Calculated properties

With GGA-PBEsol, we obtain for the point defect Si_Ga (4-fold site) in AlGa₄N₃P₂ in C2 (1 in 12) an energy of substitution of 0.4 eV.
With GGA-PBEsol, we obtain for the point defect La_Ba in Ga₃Pt₄Ba₂Sb in C222 (1 in 6) an energy of substitution of -0.7 eV.
With GGA-PBEsol, we obtain for O substituting for N (site 2 of 4) in InGa3Al2N6 in Pmm2 (1 in 12) an energy of substitution of -1.4 eV.
With PET-OMAD-S (machine-learned potential), we obtain for Ca substituting for Ta (13-fold site) in Ta2Se in P4/nmm (1 in 16) (remark: doubtful: it includes the strain energy of another functional's geometry) an energy of substitution of -0.1 eV.
With PET-OMat-S (machine-learned potential), we obtain for the point defect Bi_Sb in ordered In₀.₈Ga₀.₂P₀.₆Sb₀.₄ in F222 (1 in 6) an energy of substitution of 0.4 eV.
With r²SCAN, we obtain for the point defect Rh_Zn in LiNbO3-type ZnGeO₃ (1 in 8) an energy of substitution of 3.8 eV.
With HSE, we obtain for Pt substituting for Sb in rhombohedral Sb in R-3m (1 in 32) an energy of substitution of 0.0 eV.
With r²SCAN+D3(BJ), we obtain for Re substituting for Sn in Cu2ZnSnSe4 in I-42m (1 in 5) an energy of substitution of 2.3 eV.
Calculations on Pb substituting for Ti in Ti6Al2O in Fm-3m (1 in 24) with GGA-PBEsol yield an energy of substitution of 2.7 eV.
With GGA-PBEsol, we obtain for the point defect Ta_Hf (site 4 of 4) in Hf₇C₃ in R3̄m (1 in 28) an energy of substitution of 0.3 eV.
With SCAN+rVV10, we obtain for the point defect Ge_Al in AlSBr in C2/m (1 in 12) (remark: doubtful: it includes the strain energy of another functional's geometry) an energy of substitution of 3.3 eV.
Calculations on the point defect Mn_Pt in CoPtO₂ in R3̄m (1 in 7) with r²SCAN yield an energy of substitution of -1.8 eV.